Crystal; System; Functional; Remark; Result
adsorbed cyclo[CH(SiI)CHCHCHCH] on the Si-terminated Mo5Si3(110) surface; -; rev-vdW-DF2; a bond is so stretched that an adsorbate may be little more than its pieces; "net QTAIM charge on the adsorbate -1.70 e; adsorbate-induced work function change, one adsorbate per 1.01 nm² -0.85 eV; wavenumber of the stiffest harmonic adsorbate mode 3089 cm-1"
atomic H adsorbed on Al-terminated Al3Ti(110) precovered with 3.6 CH3CH(CH3)O per nm²; 1.4 nm² cell; rev-vdW-DF2; -; "net QTAIM charge on the adsorbate -0.79 e; ΔWF on adsorption -0.01 eV; wavenumber of the stiffest harmonic adsorbate mode 1283 cm-1"
HCO adsorbed on Ru(0001) precovered with 2.9 tmm per nm²; 1.02 nm² cell, tmm: trimethylenemethane; rev-vdW-DF2; an adsorbed state may be short-lived; "net QTAIM charge on the adsorbate -0.65 e; ΔWF on adsorption 0.14 eV; wavenumber of the stiffest harmonic adsorbate mode 2780 cm-1"
AlEt3 adsorbed on bare MgO(100); coverage 0.71 per nm², intact; r2SCAN+rVV10; -; "net atoms-in-molecules (Bader) charge on the adsorbate -0.08 e; ΔE_vac on adsorption 0.56 eV"
atomic Cl adsorbed on Co/Si-terminated CoSi(100) precovered with 3.2 Me-amd per nm²; 1.56 nm² cell, Me-amd: N,N'-dimethylacetamidinate; rev-vdW-DF2; the layer rearranges into a lower form than its reference; "net QTAIM charge on the adsorbate -0.62 e; ΔWF on adsorption 0.30 eV; wavenumber of the stiffest harmonic adsorbate mode 225 cm-1"
HCHO on EtCp-precovered Mo(110) (2.3 EtCp/nm²); in-plane cell area 1.75 nm²; rev-vdW-DF2; -; "net QTAIM charge on the adsorbate -1.02 e; ΔWF on adsorption 0.07 eV; wavenumber of the stiffest harmonic adsorbate mode 2902 cm-1"
atom of hydrogen bound to the silicon-terminated (10-12) face of NbSi2 already covered with 13.7 fluorine atoms per square nanometer; in-plane cell area 1.53 nm²; rev-vdW-DF2; "the surface itself rearranges; may include a further rebuilding of the surface"; "net QTAIM charge on the adsorbate -0.61 e; ΔWF on adsorption -0.06 eV; wavenumber of the stiffest harmonic adsorbate mode 1830 cm-1"
Ru(acac)3 adsorbed on Al-terminated RuAl(100) precovered with 2.5 CH3 per nm²; 1.61 nm² cell, acac: acetylacetonate; rev-vdW-DF2; -; "net QTAIM charge on the adsorbate -2.43 e; ΔWF on adsorption -0.61 eV; wavenumber of the stiffest harmonic adsorbate mode 3108 cm-1"
SiH2Cl2 adsorbed on a silicon-terminated NiSi2(111) slab precovered with 8.7 chlorine atoms per nm²; in-plane cell area 1.15 nm²; rev-vdW-DF2; the surface itself rearranges; "net QTAIM charge on the adsorbate 0.01 e; ΔWF on adsorption -0.26 eV; wavenumber of the stiffest harmonic adsorbate mode 2216 cm-1"
atomic I adsorbed on Ni-terminated δ-Ni2Si(100) (axes b < a < c) precovered with 5.7 Cl per nm²; 1.05 nm² cell; rev-vdW-DF2; -; "net QTAIM charge on the adsorbate -0.14 e; ΔWF on adsorption -0.18 eV; wavenumber of the stiffest harmonic adsorbate mode 133 cm-1"
CH2 adsorbed on the Rh(100) surface; -; rev-vdW-DF2; -; "net QTAIM charge on the adsorbate -0.35 e; adsorbate-induced work function change, one adsorbate per 1.16 nm² -0.18 eV; wavenumber of the stiffest harmonic adsorbate mode 2911 cm-1"
atomic H adsorbed on Ir(211) precovered with 8.2 CH3 per nm²; 1.09 nm² cell; rev-vdW-DF2; -; "net QTAIM charge on the adsorbate -0.11 e; ΔWF on adsorption 0.01 eV; wavenumber of the stiffest harmonic adsorbate mode 1469 cm-1"